ZrCuGe$_2$ (P4/nmm) by DFT-PBEsol -> ΔH$_f$ -0.57 eV atom⁻¹
CoAsTe (Pmn21) by DFT-PBEsol -> ΔH$_f$ -0.31 eV atom⁻¹